According to r2SCAN meta-GGA, Ni2AuZn8 (C2/m) has a stiffness coefficient c46 of 4.2 GPa.

At the r2SCAN+rVV10 level, Y5Sb2Te2 (Cmce) shows a magnetic moment per atom of 0.09 Bohr magnetons per atom.

According to r2SCAN meta-GGA, V4Ir2CN (P-3m1) has an unscreened free-carrier plasma energy ħω_p of 4.81 eV, a minimum unscreened ħω_p over polarizations of 3.49 eV, a lowest plasmon frequency of 12.25 eV, a quasi-static Q_LSPR (−ε_1/ε_2) at 633 nm of 0.08, a total solar absorptance of an opaque surface of 33 % and a daylight transmittance of a 10 nm film of 11 %.

According to r2SCAN+U, YCu3(OH)6Cl3 (P-3m1) has an E_hull of 0.0 meV atom⁻¹ and a ρ_calc of 3.65 g/cm3.